Within r²SCAN, a-SiOₓ with x = 1.75 and one extra Mg atom (energetically preferred site of each cell, arithmetic mean over cells) (remark: not checked against measurements; the glass is a bond-switching model) is found to have a trap level E$_{t}$ − E$_{v}$ (0/+2) of 2.19 eV.
Within HSE, a potassium-for-molybdenum substitution in 2H-molybdenum(IV) selenide (remark: a less sure level) is found to have a trap level E$_{t}$ − E$_{v}$ (-1/0) of 0.30 eV, a trap depth E$_{c}$ − E$_{t}$ (-1/0) of 1.11 eV, a trap level E$_{t}$ − E$_{v}$ (-2/-1) of 0.79 eV and a trap depth E$_{c}$ − E$_{t}$ (-2/-1) of 0.63 eV.
an extra Sc atom in porous organosilicate glass (SiCOH) with two methyl groups to three Si (mean over cells' lowest sites) was studied in PBEsol on r²SCAN geometries (remark: not checked against measurements; the glass is a bond-switching model), where its trap level E$_{t}$ − E$_{v}$ (+1/+2) equals 1.23 eV and its trap level E$_{t}$ − E$_{v}$ (0/+1) equals 4.39 eV.
Within HSE, an iridium-for-gallium substitution in beta-gallium sesquioxide (Ga site type: 6 × O at mean 2.00 Å, spin polarization 2 μB at q = +2 and 1 μB at q = +1) is found to have a trap level E$_{t}$ − E$_{v}$ (+1/+2) of 1.07 eV and a trap depth E$_{c}$ − E$_{t}$ (+1/+2) of 3.14 eV.